Calculated properties

Q: What does r²SCAN+rVV10 shifted to the HSE06 gap give for As3 Ba1 (space group P21/c, No. 14)?
A: The long-wavelength limit of the optical refractive index n∞ is 3.26, the electronic part of the relative permittivity (εel) is 10.6, the refractive index at 589 nm is 4.36, the zero-frequency electronic birefringence Δn(0) is 0.278, the optical birefringence at 589 nm is 0.453 and the direct-transition absorption onset at α = 1 × 10⁴ cm⁻¹ is 1.81 eV.

Q: What does r²SCAN+rVV10 shifted to the HSE06 gap give for GaHSe (space group Cm)?
A: The long-wavelength limit of the optical refractive index n∞ is 2.36, the electronic part of the relative permittivity (εel) is 5.58, the refractive index at 589 nm is 2.51, the zero-frequency electronic birefringence Δn(0) is 0.142, the optical birefringence at 589 nm is 0.151 and the reciprocal dispersive power is 12.

Task: estimate the r²SCAN+rVV10 shifted to the HSE06 gap result for Bi1 Cd1 K2 Sb1 Sr1 (space group Pmc21, No. 26).
Answer: long-wavelength limit of the optical refractive index n∞ 3.25, electronic part of the relative permittivity (εel) 10.6, refractive index at 589 nm 3.85, zero-frequency electronic birefringence Δn(0) 0.271, optical birefringence at 589 nm 0.338 and direct-transition absorption onset at α = 1 × 10⁴ cm⁻¹ 0.63 eV

Q: What does r²SCAN+rVV10 shifted to the HSE06 gap give for Au1 K1 P1 S1 Se2 (space group C2/m, No. 12)?
A: The long-wavelength limit of the optical refractive index n∞ is 2.45, the electronic part of the relative permittivity (εel) is 6.00, the refractive index at 589 nm is 2.72, the zero-frequency electronic birefringence Δn(0) is 0.150, the optical birefringence at 589 nm is 0.465 and the direct-transition absorption onset at α = 1 × 10⁴ cm⁻¹ is 2.08 eV.

Q: What does r²SCAN+rVV10 shifted to the HSE06 gap give for C14H10CoN8O2 (space group C2/m, No. 12)?
A: The long-wavelength limit of the optical refractive index n∞ is 1.71, the electronic part of the relative permittivity (εel) is 2.94, the refractive index at 589 nm is 1.75, the zero-frequency electronic birefringence Δn(0) is 0.073, the optical birefringence at 589 nm is 0.088 and the reciprocal dispersive power is 32.

Task: estimate the r²SCAN+rVV10 shifted to the HSE06 gap result for Au2 Cu1 F8 (space group P-1, No. 2).
Answer: long-wavelength limit of the optical refractive index n∞ 1.76, electronic part of the relative permittivity (εel) 3.09, refractive index at 589 nm 1.79, zero-frequency electronic birefringence Δn(0) 0.275, optical birefringence at 589 nm 0.306 and reciprocal dispersive power 27

Q: What does r²SCAN shifted to the HSE06 gap give for Ga2(TeO3)3·3H2O (space group R3c, No. 161)?
A: The long-wavelength limit of the optical refractive index n∞ is 1.88, the electronic part of the relative permittivity (εel) is 3.53, the refractive index at 589 nm is 1.92, the zero-frequency electronic birefringence Δn(0) is 0.070, the optical birefringence at 589 nm is 0.077 and the reciprocal dispersive power is 33.

Task: estimate the r²SCAN+rVV10 shifted to the HSE06 gap result for Cs2 S3 Ti1 (space group Cmcm, No. 63).
Answer: long-wavelength limit of the optical refractive index n∞ 2.23, electronic part of the relative permittivity (εel) 4.97, refractive index at 589 nm 2.56, zero-frequency electronic birefringence Δn(0) 0.250, optical birefringence at 589 nm 0.782 and direct-transition absorption onset at α = 1 × 10⁴ cm⁻¹ 2.23 eV

Task: estimate the r²SCAN shifted to the HSE06 gap result for AmP3O9 (space group C2221).
Answer: long-wavelength limit of the optical refractive index n∞ 1.60, electronic part of the relative permittivity (εel) 2.56, refractive index at 589 nm 1.61, zero-frequency electronic birefringence Δn(0) 0.026, optical birefringence at 589 nm 0.027 and reciprocal dispersive power 81

Task: estimate the r²SCAN shifted to the HSE06 gap result for PbHg3F8 (space group Pm-3m).
Answer: long-wavelength limit of the optical refractive index n∞ 1.84, electronic part of the relative permittivity (εel) 3.37, refractive index at 589 nm 1.89, reciprocal dispersive power 18, direct-transition absorption onset at α = 1 × 10⁴ cm⁻¹ 3.81 eV and theoretical blueshift of the absorption onset from the bandgap 0.87 eV

Q: What does r²SCAN shifted to the HSE06 gap give for Ba1 Ca1 O6 Sn2 (space group Pmc21, No. 26)?
A: The long-wavelength limit of the optical refractive index n∞ is 1.97, the electronic part of the relative permittivity (εel) is 3.89, the refractive index at 589 nm is 2.02, the zero-frequency electronic birefringence Δn(0) is 0.007, the optical birefringence at 589 nm is 0.007 and the reciprocal dispersive power is 29.

Q: What does r²SCAN shifted to the HSE06 gap give for Ag2 F8 Pb1 Sn1 (space group P2/m, No. 10)?
A: The long-wavelength limit of the optical refractive index n∞ is 1.66, the electronic part of the relative permittivity (εel) is 2.74, the refractive index at 589 nm is 1.68, the zero-frequency electronic birefringence Δn(0) is 0.027, the optical birefringence at 589 nm is 0.027 and the reciprocal dispersive power is 39.